With DFT-r2SCAN, we obtain for Cr3Li8Si6F6 (I4/mmm, #139) a mean atomic volume of 10.4 Å3/atom.